Calculations on A15 Ta3Au (biaxially strained by +1% in the (001) plane) with DFT-r2SCAN yield a softest optical mode frequency at q = 0 (negative if unstable) of 71.44 cm-1.
With SevenNet-0 (machine-learned potential), we obtain for Sr3PbSe4 (space group P4/mmm, tetragonal) a softest optical mode frequency at q = 0 (negative if unstable) of 24.12 cm-1.
With DFT-r2SCAN, we obtain for Al4N3P (space group P-43m) a softest optical mode frequency at q = 0 (negative if unstable) of 255.2 cm-1, an average lattice thermal conductivity at 300 K of 71.00 W/(m K) and a mean phonon thermal conductivity κph at 300 K, excluding phonon-isotope scattering of 71.02 W/(m K).
With DFT-HSE06, we obtain for ZnSeF (space group C2, monoclinic) (biaxially strained by +1.6% in the (001) plane) a softest optical mode frequency at q = 0 (negative if unstable) of 62.71 cm-1.
With DFT-PBEsol, we obtain for ZrMoSi4C6 (space group Pmm2, orthorhombic) a softest optical mode frequency at q = 0 (negative if unstable) of 64.04 cm-1.
Calculations on BaTl2 (space group Imma, orthorhombic) with DFT-PBEsol yield a softest optical mode frequency at q = 0 (negative if unstable) of 24.38 cm-1.
With DFT-r2SCAN, we obtain for CdAl2O4 (space group P-42m) a softest optical mode frequency at q = 0 (negative if unstable) of 111.8 cm-1.
With DFT-PBEsol, we obtain for PbSe2 (space group Pa-3) (+2.4% biaxial strain in the (111) plane, other dimensions held) a softest optical mode frequency at q = 0 (negative if unstable) of 19.59 cm-1.
With PET-MAD-S 1.6 (machine-learned potential), we obtain for Mg5PdSn (space group P4/mmm, tetragonal) a softest optical mode frequency at q = 0 (negative if unstable) of 97.61 cm-1.
With MACE-MPA-0 (machine-learned potential), we obtain for Ni2AgGe (space group P4/mmm) a softest optical mode frequency at q = 0 (negative if unstable) of 68.36 cm-1.
With DFT-PBEsol, we obtain for CaAgGeSi2 (space group I4mm, tetragonal) a softest optical mode frequency at q = 0 (negative if unstable) of 60.40 cm-1.
Calculations on ZrTiTe4 (space group P2/m) (at 1.5 GPa) with rVV10 yield a softest optical mode frequency at q = 0 (negative if unstable) of 75.06 cm-1.
Calculations on AGGS (AgGaGeS4) (space group I-4, tetragonal) with PET-OMAD-S (machine-learned potential) yield a softest optical mode frequency at q = 0 (negative if unstable) of 61.69 cm-1.
With rVV10, we obtain for BiGaTe3 (space group Cmc21, orthorhombic) a softest optical mode frequency at q = 0 (negative if unstable) of 15.48 cm-1.
With DFT-PBEsol, we obtain for Mg2Al3InO8 (space group Cm) (on the lattice of Mg2Al3GaO8) a softest optical mode frequency at q = 0 (negative if unstable) of 58.23 cm-1, a direction-averaged optical dielectric constant of 3.611 and a n_avg (long-wavelength limit, mean over directions) of 1.900.
Calculations on 1T-NbSe2 (space group P-3m1) with BEEF-vdW yield a softest optical mode frequency at q = 0 (negative if unstable) of 141.1 cm-1.
With MACE-MPA-0 (machine-learned potential), we obtain for Cd4BiTeSBr (space group I-4m2) a softest optical mode frequency at q = 0 (negative if unstable) of -66.93 cm-1.
Calculations on ZnPbP2 (space group I-42d, tetragonal) with DFT (LDA) yield a softest optical mode frequency at q = 0 (negative if unstable) of 64.77 cm-1.
With rev-vdW-DF2, we obtain for GeGaAsSe (space group P3m1, trigonal) a softest optical mode frequency at q = 0 (negative if unstable) of 56.64 cm-1.
Calculations on L12 ZrRh3 with DFT (LDA) yield a softest optical mode frequency at q = 0 (negative if unstable) of 161.6 cm-1.
Calculations on LuZr2N3 (space group P-3m1) with PET-OMat-S (machine-learned potential) yield a softest optical mode frequency at q = 0 (negative if unstable) of 114.9 cm-1.
With PET-OMat-S+D3(BJ) (machine-learned potential), we obtain for MgAl2Se4 (space group P-42m, tetragonal) a softest optical mode frequency at q = 0 (negative if unstable) of 78.19 cm-1, an average lattice thermal conductivity at 300 K of 9.734 W/(m K), a lattice thermal conductivity perpendicular to the c axis at 300 K of 11.48 W/(m K), a c-axis lattice thermal conductivity at 300 K of 6.246 W/(m K) and a mean phonon thermal conductivity κph at 300 K, excluding phonon-isotope scattering of 10.16 W/(m K).
Calculations on ScNb2Mg (space group P4/mmm, tetragonal) with BEEF-vdW yield a softest optical mode frequency at q = 0 (negative if unstable) of 145.8 cm-1.
With DFT-HSE06, we obtain for NbLiCu4 (space group F-43m) a softest optical mode frequency at q = 0 (negative if unstable) of 73.56 cm-1.